{"compound": "rhombohedral Si5P6O25", "space_group": "R-3", "system": "neutral O vacancy (site 3 of 5), 36-atom simulation cell, with respect to the elemental phases", "method": "PBE", "remark": "doubtful", "formation energy [eV]": 4.95}
{"compound": "rosiaite-type strontium metaantimonate (11-20) surface", "system": "film thickness 10.7 Å", "method": "PBE", "electron affinity [eV]": 5.09}
{"compound": "SnPbGe2", "space_group": "P3m1", "system": "(11-20) surface, 4.5 Å film", "method": "PBE+D3(BJ)", "remark": "doubtful: it includes the strain energy of another functional's geometry", "surface energy [J/m²]": 0.57}
{"compound": "orthorhombic antimony selenide iodide (SbSeI)", "space_group": "Pnma", "system": "Bi substitutional on Se, site fraction 1/8", "method": "PBE+D3(BJ)", "lattice constant a [Å]": 8.701, "lattice constant b [Å]": 4.129, "lattice constant c [Å]": 10.48, "mean distance from the doped site to its 3 nearest neighbours [Å]": 3.017, "change in volume per atom [%]": 1.906}
{"compound": "orthorhombic VWN2 (1 0 0) surface", "space_group": "Imm2", "system": "film thickness 4.2 Å", "method": "MACE-MPA-0 (machine-learned potential)", "surface energy [J/m²]": 2.03}
{"compound": "orthorhombic Ru2Pt (0 0 1) surface", "space_group": "Immm", "system": "film thickness 16.3 Å", "method": "PBE", "remark": "doubtful: it includes the strain energy of another functional's geometry", "surface energy [J/m²]": 3.24}
{"compound": "orthorhombic InGa2Sb3 (1 0 0) surface", "space_group": "Imm2", "system": "film thickness 6.6 Å", "method": "PBEsol", "mean distance to the nearest neighbour [Å]": 2.678, "distance between the film's outermost nuclei [Å]": 5.095, "shortest distance between two atoms [Å]": 2.630}
{"compound": "orthorhombic VW2Si6 (0 0 1) surface", "space_group": "Immm", "system": "film thickness 14.3 Å", "method": "PBEsol", "surface energy [J/m²]": 3.04}
{"compound": "tetragonal LiCu2P2", "space_group": "I4/mmm", "method": "vdW-DF-C09", "density of states within about 0.4 eV of the Fermi level [states/eV per atom]": 0.196}
{"compound": "monoclinic Ge7Si9", "space_group": "Pm", "system": "P substitutional on Si (site 5 of 9), site fraction 1/18", "method": "PBE", "remark": "doubtful: it includes the strain energy of another functional's geometry", "substitution energy [eV]": 0.34}
{"compound": "W2Mo2TeS3Se4", "space_group": "Pm", "method": "optB88-vdW", "remark": "doubtful: it includes the strain energy of another functional's geometry", "formation energy [eV per atom]": -0.68}
{"compound": "trigonal Zn6SSe3Te2", "space_group": "P3m1", "system": "neutral Te vacancy (site 2 of 2), 36-atom simulation cell, with respect to the elemental phases", "method": "PBEsol", "remark": "doubtful: it includes the strain energy of another functional's geometry", "formation energy [eV]": 3.04}
{"compound": "Ta3Nb5N8", "space_group": "Pm", "system": "Pb substituting for Nb (site 5 of 5), 20% Pb", "method": "PBEsol", "lattice constant a [Å]": 5.205, "lattice constant b [Å]": 5.609, "lattice constant c [Å]": 6.058, "mean distance from the doped site to its 6 nearest neighbours [Å]": 2.434, "change in volume per atom [%]": 5.871}
{"compound": "rhombohedral GaAl2InO6", "space_group": "R3", "method": "vdW-DF-cx", "formation energy [eV per atom]": -2.47}
{"compound": "2H-AuAlO2", "space_group": "P63/mmc", "system": "(10-10) surface, 10.2 Å film", "method": "HSE06@PBE", "calculated smallest direct gap [eV]": 2.320}
{"compound": "chalcopyrite silver selenogallate (1 1 0) surface", "system": "film thickness 8.4 Å", "method": "TPSS", "electron affinity [eV]": 4.13}
{"compound": "hexagonal Mo3InTe3", "space_group": "P63/m", "method": "PET-OMAD-S (machine-learned potential)", "bulk modulus [GPa]": 37}
{"compound": "hexagonal Nb4C3N", "space_group": "P-6m2", "method": "r²SCAN", "formation energy [eV per atom]": -0.56}
{"compound": "L12 Pt3Mn", "space_group": "Pm-3m", "system": "(111) surface, 6.8 Å film", "method": "RPBE", "density of states within about 0.2 eV of the Fermi level [states/eV per atom]": 1.045, "spin polarisation near the Fermi level [%]": -8.95, "largest spin moment on one atom [μB]": 4.053}
{"compound": "NbWS4", "system": "neutral S vacancy (next to 1 Nb and 2 W) in a sheet, 36-atom cell", "method": "PBE", "work function [eV]": 5.74}
{"compound": "B1 calcium monosulfide", "method": "r²SCAN", "remark": "doubtful: it includes the strain energy of another functional's geometry", "formation energy [eV per atom]": -2.45, "experiment": "formation enthalpy = -473.2 kJ/mol (298 K)"}
{"compound": "In3PAs2", "space_group": "I-4m2", "system": "(100) surface, 4.3 Å film", "method": "rev-vdW-DF2", "electron affinity [eV]": 3.66}
{"compound": "rhombohedral Zn5Se2Te3", "space_group": "R3m", "method": "PBEsol", "volume [Å³ per atom]": 25.7}
{"compound": "tetragonal scandium trialuminide (ScAl3)", "space_group": "P4/mmm", "system": "Ge substitutional on Al (site 1 of 2), doped with 8.33% germanium and biaxially strained by -1.5% in the (001) plane", "method": "PBE", "lattice constant a [Å]": 4.044, "lattice constant c [Å]": 4.166, "mean distance from the doped site to its 12 nearest neighbours [Å]": 2.896, "change in volume per atom [%]": 0.822}